{"compound": "Ba2SrO3", "space_group": "Immm", "system": "substitutional Br impurity at the O site (BrO) (site 2 of 2), Br doping level: 6.67%", "method": "r2SCAN meta-GGA", "cell length a [Å]": 3.857, "b-axis length [Å]": 5.503, "c-axis lattice parameter [Å]": 11.70, "mean dopant–neighbour distance over the 6 closest atoms [Å]": 3.037, "ΔV/V (per-atom volumes) [%]": 4.001}
{"compound": "KFeAgF6", "space_group": "C2", "method": "HSE06 hybrid DFT", "cell length a [Å]": 5.815, "b-axis length [Å]": 9.568, "c-axis lattice parameter [Å]": 5.540}
{"compound": "Ta4AlC3", "space_group": "P63/mmc", "system": "substitutional Cl impurity at the C site (ClC) (site 1 of 2), Cl doping level: 4.17%", "method": "r2SCAN meta-GGA", "cell length a [Å]": 3.144, "c-axis lattice parameter [Å]": 24.25, "mean dopant–neighbour distance over the 6 closest atoms [Å]": 2.508, "ΔV/V (per-atom volumes) [%]": 1.630}
{"compound": "CdZn4SeTe4", "space_group": "Imm2", "method": "HSE06 hybrid DFT", "cell length a [Å]": 4.348, "b-axis length [Å]": 21.64, "c-axis lattice parameter [Å]": 6.152, "crystallographic density Dx [g cm⁻³]": 5.526, "average nearest-neighbor distance [Å]": 2.605, "closest atom–atom distance [Å]": 2.480}
{"compound": "Ba2Bi", "space_group": "I4/mmm", "system": "Sn substituting for Bi, 25% Sn", "method": "r2SCAN meta-GGA", "cell length a [Å]": 5.337, "c-axis lattice parameter [Å]": 19.15, "mean dopant–neighbour distance over the 9 closest atoms [Å]": 3.733, "ΔV/V (per-atom volumes) [%]": 0.294}
{"compound": "LaCuHf2N4", "space_group": "Cmcm", "system": "substitutional Sr impurity at the La site (SrLa), 1/6 substitution", "method": "r2SCAN meta-GGA", "cell length a [Å]": 3.301, "b-axis length [Å]": 10.98, "c-axis lattice parameter [Å]": 11.19, "mean dopant–neighbour distance over the 2 closest atoms [Å]": 2.481, "ΔV/V (per-atom volumes) [%]": -0.036}
{"compound": "C11b Cr2Al", "space_group": "I4/mmm", "system": "substitutional Ir impurity at the Al site (IrAl), 1/9 substitution", "method": "r2SCAN meta-GGA", "cell length a [Å]": 2.921, "c-axis lattice parameter [Å]": 8.680, "mean dopant–neighbour distance over the 14 closest atoms [Å]": 2.714, "ΔV/V (per-atom volumes) [%]": -0.025}
{"compound": "AuBi2Te", "space_group": "R-3m", "method": "r2SCAN meta-GGA", "cell length a [Å]": 4.350, "c-axis lattice parameter [Å]": 21.44, "crystallographic density Dx [g cm⁻³]": 10.53, "average nearest-neighbor distance [Å]": 3.002, "closest atom–atom distance [Å]": 2.911}
{"compound": "Au4Si", "space_group": "C2221", "method": "r2SCAN meta-GGA", "cell length a [Å]": 5.971, "b-axis length [Å]": 7.816, "c-axis lattice parameter [Å]": 7.856, "crystallographic density Dx [g cm⁻³]": 14.78, "average nearest-neighbor distance [Å]": 2.479, "closest atom–atom distance [Å]": 2.466}
{"compound": "Ga3Al4As7", "space_group": "R3", "method": "r2SCAN meta-GGA", "cell length a [Å]": 10.61, "c-axis lattice parameter [Å]": 9.826}
{"compound": "mitrofanovite Pt3Te4", "system": "substitutional Zr impurity at the Pt site (ZrPt) (next to 3 Pt and 3 Te), 1/12 substitution", "method": "r2SCAN meta-GGA", "cell length a [Å]": 4.023, "c-axis lattice parameter [Å]": 37.46, "mean dopant–neighbour distance over the 6 closest atoms [Å]": 2.799, "ΔV/V (per-atom volumes) [%]": 2.076}
{"compound": "ordered Hg0.75Zn0.25Se", "space_group": "I-42m", "method": "r2SCAN meta-GGA", "cell length a [Å]": 6.050, "c-axis lattice parameter [Å]": 12.08}
{"compound": "Ge2SnF8", "space_group": "C2/m", "method": "r2SCAN+rVV10", "cell length a [Å]": 9.126, "b-axis length [Å]": 7.167, "c-axis lattice parameter [Å]": 5.054, "crystallographic density Dx [g cm⁻³]": 4.315, "average nearest-neighbor distance [Å]": 1.941, "angle β between the conventional lattice vectors a and c [deg]": 104.4}
{"compound": "La2FeIr3P4", "space_group": "P-4m2", "method": "DFT (PBEsol)", "cell length a [Å]": 4.139, "c-axis lattice parameter [Å]": 9.498}
{"compound": "delafossite silver indium oxide", "space_group": "R-3m", "system": "substitutional Rh impurity at the Ag site (RhAg), 1/7 substitution", "method": "r2SCAN meta-GGA", "cell length a [Å]": 3.285, "c-axis lattice parameter [Å]": 18.93, "mean dopant–neighbour distance over the 2 closest atoms [Å]": 1.964, "ΔV/V (per-atom volumes) [%]": -0.042}
{"compound": "pyrite-type GeN2", "space_group": "Pa-3", "system": "O substituting for Ge, 1 in 16", "method": "r2SCAN meta-GGA", "cell length a [Å]": 4.682, "mean dopant–neighbour distance over the 6 closest atoms [Å]": 2.092, "ΔV/V (per-atom volumes) [%]": 0.253}